First-principles data

r2SCAN on HSE06 geometries gives the point defect Y_Zr in m-ZrO₂ (charge 0, spin 1/2, about C1 symmetry, nucleus: Zr with 7 O at 2.05 to 2.25 Å, 2.17 Å from the atom with the most spin) (remark: a lower, rearranged state exists) a ⁹¹Zr quadrupole coupling constant CQ of 15.2 MHz and a site spin magnetisation (Voronoi-cell integration) of -0.015 electrons.